Simulation summary

At the r2SCAN+rVV10 level, KGa3Cl8 (C2/m) shows a m*$_{DOS}$ (electrons) of 2.3 m_0, an effective density of states at the conduction band edge at 300 K of 9e+19 cm^-3, an energy distance from the lowest conduction band to the next of 0.21 eV, a hole effective mass m$_{h}$* of 6.6 m_0, a hole density-of-states effective mass of 14 m_0 and a hole effective density of states (Nv) at 300 K of 1.3e+21 cm^-3.
According to r2SCAN+rVV10, KTmMgBr$_{6}$ (P$\bar{3}$1c) has a m*$_{DOS}$ (electrons) of 2.1 m_0, an effective density of states at the conduction band edge at 300 K of 7.6e+19 cm^-3, an energy distance from the lowest conduction band to the next of 0.00 eV, a hole effective mass m$_{h}$* of 4.4 m_0, a hole density-of-states effective mass of 8.5 m_0 and a hole effective density of states (Nv) at 300 K of 6.2e+20 cm^-3.
According to r2SCAN meta-GGA, kuznetsovite (Hg$_{3}$(AsO$_{4}$)Cl) has a m*$_{DOS}$ (electrons) of 3.4 m_0, an effective density of states at the conduction band edge at 300 K of 1.5e+20 cm^-3, an energy distance from the lowest conduction band to the next of 0.00 eV, a hole effective mass m$_{h}$* of 5.8 m_0, a hole density-of-states effective mass of 9.7 m_0 and a hole effective density of states (Nv) at 300 K of 7.6e+20 cm^-3.
According to r2SCAN+rVV10, (NH$_{4}$)$_{2}$HPO$_{3}$·H$_{2}$O (P2$_{1}$/c) has a m*$_{DOS}$ (electrons) of 1.1 m_0, an effective density of states at the conduction band edge at 300 K of 3e+19 cm^-3, an energy distance from the lowest conduction band to the next of 0.30 eV, a hole effective mass m$_{h}$* of 45 m_0, a hole density-of-states effective mass of 26 m_0 and a hole effective density of states (Nv) at 300 K of 3.4e+21 cm^-3.
At the r2SCAN+rVV10 level, RbYScBr$_{6}$ (P$\bar{3}$1c) shows a m*$_{DOS}$ (electrons) of 6.9 m_0, an effective density of states at the conduction band edge at 300 K of 4.6e+20 cm^-3, a separation between the lowest conduction band and the next one of the same spin of 0.00 eV, an energy of the opposite-spin conduction band minimum above the CBM of 0.20 eV, a hole effective mass m$_{h}$* of 7.9 m_0 and a hole density-of-states effective mass of 4.5 m_0.
At the r2SCAN+rVV10 level, Rb$_{2}$MnSiTe$_{4}$ (I$\bar{4}$2m) shows a m*$_{DOS}$ (electrons) of 0.47 m_0, an effective density of states at the conduction band edge at 300 K of 8e+18 cm^-3, a separation between the lowest conduction band and the next one of the same spin of 0.64 eV, a hole effective mass m$_{h}$* of 1.9 m_0, a hole density-of-states effective mass of 2.6 m_0 and a hole effective density of states (Nv) at 300 K of 1.1e+20 cm^-3.
According to r2SCAN+U, manganotapiolite (MnTa$_{2}$O$_{6}$) has a m*$_{DOS}$ (electrons) of 2.4 m_0, an effective density of states at the conduction band edge at 300 K of 9.5e+19 cm^-3, a separation between the lowest conduction band and the next one of the same spin of 0.05 eV, a hole effective mass m$_{h}$* of 4.6 m_0, a hole density-of-states effective mass of 3.6 m_0 and a hole effective density of states (Nv) at 300 K of 1.7e+20 cm^-3.
According to r2SCAN+rVV10, K3TbY2S6 (C2/m) has a m*$_{DOS}$ (electrons) of 1.4 m_0, an effective density of states at the conduction band edge at 300 K of 4.2e+19 cm^-3, an energy distance from the lowest conduction band to the next of 0.47 eV, a hole effective mass m$_{h}$* of 0.90 m_0, a hole density-of-states effective mass of 1.7 m_0 and a hole effective density of states (Nv) at 300 K of 5.5e+19 cm^-3.
At the r2SCAN meta-GGA level, MgSn$_{2}$O$_{2}$(PO$_{4}$)$_{2}$ (Fdd2) shows a m*$_{DOS}$ (electrons) of 0.44 m_0, an effective density of states at the conduction band edge at 300 K of 7.3e+18 cm^-3, an energy distance from the lowest conduction band to the next of 1.66 eV, a hole effective mass m$_{h}$* of 14 m_0, a hole density-of-states effective mass of 10 m_0 and a hole effective density of states (Nv) at 300 K of 8.5e+20 cm^-3.
According to r2SCAN meta-GGA, SrCuO$_{2}$(O$_{2}$) (P$\bar{1}$) has a m*$_{DOS}$ (electrons) of 4.0 m_0, an effective density of states at the conduction band edge at 300 K of 2e+20 cm^-3, a separation between the lowest conduction band and the next one of the same spin of 0.31 eV, a hole effective mass m$_{h}$* of 4.7 m_0, a hole density-of-states effective mass of 7.4 m_0 and a hole effective density of states (Nv) at 300 K of 5e+20 cm^-3.
According to r2SCAN+rVV10, Pu(SO$_{4}$)(TeO$_{3}$) (P2$_{1}$/c) has a m*$_{DOS}$ (electrons) of 18 m_0, an effective density of states at the conduction band edge at 300 K of 1.9e+21 cm^-3, a separation between the lowest conduction band and the next one of the same spin of 0.00 eV, an energy of the opposite-spin conduction band minimum above the CBM of 0.97 eV, a hole effective mass m$_{h}$* of 10 m_0 and a hole mass m$_{h}$ along the layers of 7.8 m_0.
At the r2SCAN+rVV10 level, ZnN$_{6}$O$_{14}$ (Fdd2) shows a m*$_{DOS}$ (electrons) of 27 m_0, an effective density of states at the conduction band edge at 300 K of 3.5e+21 cm^-3, an energy distance from the lowest conduction band to the next of 0.00 eV, a hole density-of-states effective mass of 30 m_0, a hole effective density of states (Nv) at 300 K of 4.1e+21 cm^-3 and an energy separation between the two highest valence bands of 0.00 eV.
At the r2SCAN meta-GGA level, MgIrTlH$_{6}$ (P312) shows a m*$_{DOS}$ (electrons) of 0.78 m_0, an effective density of states at the conduction band edge at 300 K of 1.7e+19 cm^-3, an energy distance from the lowest conduction band to the next of 2.49 eV, a hole effective mass m$_{h}$* of 0.62 m_0, a hole density-of-states effective mass of 0.88 m_0 and a hole effective density of states (Nv) at 300 K of 2.1e+19 cm^-3.
According to r2SCAN+rVV10, Cs$_{3}$Ce$_{2}$AgSe$_{6}$ (C2/m) has a m*$_{DOS}$ (electrons) of 25 m_0, an effective density of states at the conduction band edge at 300 K of 3.2e+21 cm^-3, an energy distance from the lowest conduction band to the next of 0.00 eV, a hole effective mass m$_{h}$* of 2.4 m_0, a hole density-of-states effective mass of 6.8 m_0 and a hole effective density of states (Nv) at 300 K of 4.4e+20 cm^-3.
At the r2SCAN+U level, AgFeMo$_{2}$O$_{8}$ (C2/c) shows a m*$_{DOS}$ (electrons) of 7.7 m_0, an effective density of states at the conduction band edge at 300 K of 5.4e+20 cm^-3, a separation between the lowest conduction band and the next one of the same spin of 0.00 eV, a hole effective mass m$_{h}$* of 26 m_0, a hole density-of-states effective mass of 13 m_0 and a hole effective density of states (Nv) at 300 K of 1.2e+21 cm^-3.
At the r2SCAN+rVV10 level, Sr$_{2}$SnSe$_{3}$ (Immm) shows a m*$_{DOS}$ (electrons) of 0.99 m_0, an effective density of states at the conduction band edge at 300 K of 2.5e+19 cm^-3, an energy distance from the lowest conduction band to the next of 1.24 eV, a hole effective mass m$_{h}$* of 0.38 m_0, a hole density-of-states effective mass of 3.0 m_0 and a hole effective density of states (Nv) at 300 K of 1.3e+20 cm^-3.